Calculations on substitutional Sb on the Bi site (Sb_Bi) in La₄Bi₂AsN₂ (C2/m) (substitution level 1/6) with HSE06 hybrid DFT yield a DOS near EF (about ±0.4 eV) of 0.260 states/eV per atom. With MS-PBEl, we obtain for PtPdV₆Si₂Ge₂ (Pm) (remark: doubtful: it includes the strain energy of another functional's geometry) a PtPdV₆Si₄–PtPdV₆Ge₄ mixing energy (Pm endmembers as reference) of 1.239 meV per atom. With r2SCAN meta-GGA, we obtain for a (001) thin film of VPd (~12 Å thick, outermost Pd replaced by Co) a DOS near EF (about ±0.2 eV) of 1.200 states/eV per atom. With BLYP, we obtain for Ru3Co5Si8 (R3) a DOS near EF (about ±0.4 eV) of 0.599 states/eV per atom, a spin polarization ratio near the Fermi energy of -4.07 % and a maximum local spin moment of 0.198 μ_B. With optB88-vdW, we obtain for a (001) slab of Zr₄Al (I4/m) (6.4 Å thin film) a WF of 3.16 eV. With PET-MAD-S 1.6+D3(BJ) (machine-learned potential), we obtain for Bi₄Sb₂Se₉ (C2/m) a mean atomic volume of 28.7 Å³ per atom. With SevenNet-l3i5 (machine-learned potential), we obtain for MnCo₄Pd (P2/m) (remark: without LO-TO splitting) a highest Γ-point phonon frequency of 302 1/cm. With GGA-PBEsol, we obtain for a (112̄0) slab of In₄AlN₂As₃ (R3m) (7.8 Å thin film) an ionization potential (IP) of 5.03 eV. Calculations on a neutral vacancy on the P sublattice (V_P) (next to 3 Hf and 6 Ti) in HfTiP (P31m) (simulation box of 27 atoms) with optB88-vdW yield a DOS near EF (about ±0.4 eV) of 0.624 states/eV per atom. Calculations on a (110) slab of Zn₂OS (I4̄2d) (7.0 Å thin film) with HSE12 yield an electron affinity of 3.56 eV. With RS-DDH, we obtain for substitutional P on the O site (P_O) (site 2 of 2) in GeO₂ (I4̄) (substitution level 1/24) a computed widest band gap in the vicinity of the Fermi level of 4.797 eV, a computed energy separation between the highest filled and lowest empty states of 4.797 eV, a net spin magnetization integrated over the cell of 1 μ_B and a maximum local spin moment of 0.498 μ_B. When undoped GeO2 (amorphous) is measured, the optical gap is 5.6 eV (absorption edge, fused glass). With r2SCAN+rVV10, we obtain for Na2AuCoO4 (Amm2) (remark: not the ground state) a magnetic moment of 0.25 Bohr magnetons per atom.